Computed values

According to ωB97M-V/SMD//B3LYP-D4, SiH(CH₃)₂-OSiH₃ (cluster model of a silylated oxide or low-k film) undergoing Si-O bond cleavage by H₃PO₄ in water (direct mechanism with no adduct intermediate, 3 additional explicit waters, etchant concentration 1 mol/L) (remark: this method missed its lab check) has a Gibbs energy of the reactant complex relative to the separated reactants (25 °C) of 25.3 kJ/mol, a Gibbs energy of the transition state relative to the separated reactants (Si-O forms, Si-O breaks and 2 H transfers, 25 °C) of 88.7 kJ/mol and a Gibbs energy of the product complex relative to the separated reactants (25 °C) of 22.3 kJ/mol.
According to ωB97M-V/C-PCM//B3LYP-D4, the H₃O⁺-promoted hydrolysis of the Si–N bond of the Si3N4 model cluster Si(OH)₃-NHSiH₃ in water (6 additional explicit water molecules, 1 M etchant, associative mechanism) (remark: this method missed its lab check) has a Gibbs energy of the reactant complex relative to the separated reactants (25 °C) of 10.7 kJ/mol, a Gibbs energy of the first transition state relative to the separated reactants (Si-O forms, 25 °C) of 31.2 kJ/mol, a Gibbs energy of the intermediate relative to the separated reactants (adduct, 25 °C) of 11.7 kJ/mol, a Gibbs energy of the second transition state relative to the separated reactants (Si-N breaks and H transfer, 25 °C) of 33.6 kJ/mol and a Gibbs energy of the product complex relative to the separated reactants (25 °C) of -46.4 kJ/mol.
At the ωB97M-V/C-PCM//B3LYP-D4 level, HF₂⁻-induced splitting of Ge(SiH₃)₃-OH (SiGe model cluster) at its Ge–O bond under aqueous conditions (3 additional explicit water molecules, 1 M etchant, associative mechanism) (remark: this method missed its lab check) shows a Gibbs energy of the reactant complex relative to the separated reactants (25 °C) of 21.7 kJ/mol, a Gibbs energy of the first transition state relative to the separated reactants (Ge-F forms and 2 H transfers, 25 °C) of 52.9 kJ/mol, a Gibbs energy of the intermediate relative to the separated reactants (adduct, 25 °C) of 21.8 kJ/mol and a Gibbs energy of the product complex relative to the separated reactants (25 °C) of 4.6 kJ/mol.
At the PBE0-D3(BJ)/SMD//B3LYP-D4 level, the aqueous cleavage of the Si-N bond of Si(NH2)2(OH)-NHSiH3 (a cluster model of silicon nitride) by HF2⁻ (6 further explicit waters, etchant at 1 mol/L, associative path) (remark: this method missed its lab check) shows a Gibbs energy of the reactant complex relative to the separated reactants (25 °C) of -2.9 kJ/mol, a Gibbs energy of the first transition state relative to the separated reactants (Si-F forms, 25 °C) of 20.7 kJ/mol, a Gibbs energy of the first intermediate relative to the separated reactants (adduct, 25 °C) of -31.6 kJ/mol, a Gibbs energy of the second transition state relative to the separated reactants (3 H transfers, 25 °C) of 26.8 kJ/mol, a Gibbs energy of the second intermediate relative to the separated reactants (adduct, 25 °C) of 14.9 kJ/mol and a Gibbs energy of the third transition state relative to the separated reactants (Si-N breaks, 25 °C) of 21.2 kJ/mol.
At the PBE0-D3(BJ)/SMD//B3LYP-D4 level, the aqueous cleavage of the Si-N bond of Si(NH2)3-NH2 (a cluster model of silicon nitride) by acid hydrolysis with H3O⁺ (1 further explicit water, etchant at 1 mol/L, associative path) (remark: this method missed its lab check; with so few waters the separated reactants lie too high, so the etchant seems too reactive) shows a Gibbs energy of the reactant complex relative to the separated reactants (25 °C) of -57.2 kJ/mol, a Gibbs energy of the first transition state relative to the separated reactants (Si-O forms, 25 °C) of -25.7 kJ/mol, a Gibbs energy of the first intermediate relative to the separated reactants (adduct, 25 °C) of -33.2 kJ/mol, a Gibbs energy of the second transition state relative to the separated reactants (2 H transfers, 25 °C) of -29.7 kJ/mol, a Gibbs energy of the second intermediate relative to the separated reactants (adduct, 25 °C) of -114.6 kJ/mol and a Gibbs energy of the third transition state relative to the separated reactants (Si-N breaks, 25 °C) of -79.0 kJ/mol.
At the r2SCAN-D4/SMD//B3LYP-D4 level, the reaction SiH(CH₃)₂-OSiH₃ + OH⁻ (aqueous Si–O cleavage, cluster model for silylated oxides or low-k films) (3 additional explicit water molecules, 1 M etchant, associative mechanism) (remark: this method missed its lab check) shows a Gibbs energy of the reactant complex relative to the separated reactants (25 °C) of 36.1 kJ/mol, a Gibbs energy of the first transition state relative to the separated reactants (Si-O forms, 25 °C) of 53.7 kJ/mol, a Gibbs energy of the intermediate relative to the separated reactants (adduct, 25 °C) of 44.4 kJ/mol, a Gibbs energy of the second transition state relative to the separated reactants (Si-O breaks, 25 °C) of 51.8 kJ/mol and a Gibbs energy of the product complex relative to the separated reactants (25 °C) of -3.3 kJ/mol.
According to ωB97M-V/SMD//B3LYP-D4, the aqueous cleavage of the Si-Si bond of SiH-Si at a corner of a ten-atom cage cut from silicon and capped with H, as on a (111) face (a cluster model of silicon) by OH⁻ (3 further explicit waters, etchant at 1 mol/L, associative path) (remark: this method missed its lab check) has a Gibbs energy of the reactant complex relative to the separated reactants (25 °C) of 28.7 kJ/mol, a Gibbs energy of the first transition state relative to the separated reactants (Si-O forms, 25 °C) of 56.9 kJ/mol, a Gibbs energy of the first intermediate relative to the separated reactants (adduct, 25 °C) of 27.3 kJ/mol, a Gibbs energy of the second intermediate relative to the separated reactants (with the bond broken and a new group on the center, 25 °C) of 24.5 kJ/mol, a Gibbs energy of the third transition state relative to the separated reactants (H transfer, 25 °C) of 53.7 kJ/mol and a Gibbs energy of the product complex relative to the separated reactants (25 °C) of -50.0 kJ/mol.
According to ωB97M-V/SMD//B3LYP-D4, the Si–Si bond-breaking reaction of NH₄⁺/F⁻ with SiH(SiH₃)(OH)-SiH₃, a cluster model for silicon, in water (associative reaction path, 1 M etchant as a preformed complex, 3 added explicit waters) (remark: this method missed its lab check) has a Gibbs energy of the reactant complex relative to the separated reactants (25 °C) of 17.5 kJ/mol, a Gibbs energy of the first transition state relative to the separated reactants (Si-F forms, 25 °C) of 38.1 kJ/mol, a Gibbs energy of the first intermediate relative to the separated reactants (adduct, 25 °C) of 26.9 kJ/mol, a Gibbs energy of the second transition state relative to the separated reactants (Si-Si breaks, 25 °C) of 59.5 kJ/mol, a Gibbs energy of the second intermediate relative to the separated reactants (with the bond broken and a new group on the center, 25 °C) of 47.8 kJ/mol and a Gibbs energy of the third transition state relative to the separated reactants (H transfer, 25 °C) of 47.8 kJ/mol.
According to ωB97M-V/C-PCM//B3LYP-D4, the Si(OH)-Si bond at a vertex of a ten-atom silicon cage with H caps, as on Si(111), under aqueous H₂O₂/HF oxidation (stepwise oxidation mechanism, with 3 additional explicit waters, etchant as a preformed complex at 1 M) (remark: this method missed its lab check) has a Gibbs energy of the reactant complex relative to the separated reactants (25 °C) of 22.7 kJ/mol, a Gibbs energy of the first transition state relative to the separated reactants (Si-O forms and 3 H transfers, 25 °C) of 106.0 kJ/mol, a Gibbs energy of the intermediate relative to the separated reactants (adduct, 25 °C) of 97.3 kJ/mol, a Gibbs energy of the second transition state relative to the separated reactants (Si-O forms, Si-Si breaks, O-O breaks and 3 H transfers, 25 °C) of 101.7 kJ/mol and a Gibbs energy of the product complex relative to the separated reactants (25 °C) of -490.0 kJ/mol.
According to LC-ωPBE-D3(BJ)/SMD//B3LYP-D4, wet cleavage of the Si-O bond of Si(CH₂CH₂CF₃)(OH)₂-OSiH₃ by water, no added acid or base (cluster model of a low-k film or silane monolayer) (microsolvated by 3 additional waters, in pure water, associative channel) (remark: this method missed its lab check) has a Gibbs energy of the reactant complex relative to the separated reactants (25 °C) of 11.9 kJ/mol, a Gibbs energy of the intermediate relative to the separated reactants (adduct, 25 °C) of 104.5 kJ/mol and a Gibbs energy of the product complex relative to the separated reactants (25 °C) of 28.6 kJ/mol.
At the ωB97M-V/SMD//B3LYP-D4 level, the aqueous cleavage of the Ge-Si bond of GeH2(OH)-SiH3 (a cluster model of SiGe) by OH⁻ with N(CH3)4⁺ (3 further explicit waters, etchant at 1 mol/L, its parts already together, associative path) (remark: this method missed its lab check) shows a Gibbs energy of the reactant complex relative to the separated reactants (25 °C) of 6.5 kJ/mol, a Gibbs energy of the first transition state relative to the separated reactants (Ge-O forms and H transfer, 25 °C) of 31.7 kJ/mol, a Gibbs energy of the first intermediate relative to the separated reactants (adduct, 25 °C) of 26.7 kJ/mol, a Gibbs energy of the second transition state relative to the separated reactants (Ge-Si breaks, 25 °C) of 82.8 kJ/mol, a Gibbs energy of the second intermediate relative to the separated reactants (with the bond broken and a new group on the center, 25 °C) of 63.0 kJ/mol and a Gibbs energy of the third transition state relative to the separated reactants (H transfer, 25 °C) of 79.5 kJ/mol.
At the ωB97M-V/C-PCM//B3LYP-D4 level, the aqueous cleavage of the Ge-Ge bond of GeH3-GeH3 (a cluster model of germanium) by F⁻ with NH4⁺ (3 extra explicit H2O, [preassociated etchant] = 1 M, direct route, no adduct) (remark: this method missed its lab check) shows a Gibbs energy of the reactant complex relative to the separated reactants (25 °C) of 43.8 kJ/mol, a Gibbs energy of the first intermediate relative to the separated reactants (with the bond broken and a new group on the center, 25 °C) of 134.5 kJ/mol, a Gibbs energy of the second intermediate relative to the separated reactants (with the bond broken and a new group on the center, 25 °C) of 135.5 kJ/mol, a Gibbs energy of the third transition state relative to the separated reactants (H transfer, 25 °C) of 143.8 kJ/mol and a Gibbs energy of the product complex relative to the separated reactants (25 °C) of 63.3 kJ/mol.